Computed values

With PBEsol on rescaled r2SCAN geometries, we obtain for a self-supporting film (orientation (110), thickness 0.61 nm) of nickel monoaluminide (NiAl) (space group Pm-3m, cubic) (3 atomic layers, with 8.6 N atoms/nm² adsorbed in an ordered layer on the top face) (remark: this method missed its lab check on elements' work functions) an electron work function W, mean of the top and bottom sides of 5.32 eV. With harmonic transition-state theory on RPBE//rev-vdW-DF2, we obtain for the reaction Al(CH3)2Cl* → Al(CH3)2* + Cl* on Al/Ir-terminated IrAl(110) a log10 of the forward rate coefficient in s⁻¹ at 200 °C of 8.4, a log10 of the forward rate coefficient in s⁻¹ at 300 °C of 9.3, a log10 of the forward rate coefficient in s⁻¹ at 400 °C of 9.9, a base-10 logarithm of the per-site reverse rate constant in s⁻¹ at 300 °C and unit coverages of 11.0 and a log10 of the fraction of gas-phase collisions with the surface that lead to reaction at 300 °C of -2.2. Calculations on an N atom (bonded to 2 C and Si, and to Ta of the surface; one of 2 alike) of intact adsorbed SiMe2(NMe2)2 on TaN(100) (cubic, clean, distorted) (coverage 0.65 per nm²) with r2SCAN on r2SCAN+rVV10 geometries (remark: the thin slab distorts; the surface is metastable, as it has a lower form; partly dissociated, with a bond stretched by over 18%; the hole is probably overscreened in this small cell) yield a QTAIM charge of N in the presence of the core hole, including the hole's charge of -1.24 e and an adsorbate Bader electron gain in the core-hole state (overstates charge transfer) of 0.43. With r2SCAN+rVV10//rev-vdW-DF2, we obtain for H(ads) on Ru(0001) predosed with O to 11.8 atoms per nm² (1.02 nm² cell) (remark: the same calculation in rev-vdW-DF2 missed its lab check on clean surfaces) a formation energy referenced to gas-phase H2 of -0.25 eV and an E_ads − E_ads(clean surface), positive if weaker of 0.48 eV. Calculations on tetrakis(dimethylamido)molybdenum adsorbed on a full inhibitor layer of (dimethylamino)trimethylsilane (bound by SiMe3(NMe2) + H* → SiC3H9* + C2H7N; 2.8 per nm²), less one molecule per cell, on amorphous SiO2 with 4.1 OH/nm² (1.45 nm² cell, gas at 10 Pa) with transition-state theory on optB88-vdW//r2SCAN+rVV10 (remark: not checked against measurements; one patch of a glass that a learned potential made; the slab has a lower form; with estimated vibrations) yield a log10 of the equilibrium site occupancy (fraction of sites) by the intact molecule at 250 °C, neglecting reactions of -6.4. Calculations on the surface vacancy V_Al on Al-terminated Al3V(001) (D0_22 structure) (ideal cut, lowest-energy termination) with PBEsol (remark: the same calculation in r2SCAN missed its lab check on pure metals' adatoms; this ideal face wouldn't be stable in equilibrium) yield a migration barrier of 0.32 eV. With r2SCAN, we obtain for Zn interstitial in a-InGaZnO4 (Fermi level at mid-gap) (remark: not checked against measurements; a learned potential made the glass) a stable charge state q of 2 e. With DD-PBE0 + transition-state theory with r2SCAN prefactors, we obtain for two hydrogen atoms substituting for one oxygen atom in a low-density amorphous InGaZnO4 model (5.53 g/cm³) (mean over sites) (remark: a learned potential made the glass; not checked against measurements) a log10 of the per-second rate, lowest barrier, for 2 M–H → H2 at charge 0 and 100 °C of -6.5, a log10 of the per-second rate, lowest barrier, for 2 M–H → H2 at charge 0 and 250 °C of -0.9 and a log10 of the per-second rate, lowest barrier, for 2 M–H → H2 at charge 0 and 400 °C of 2.4.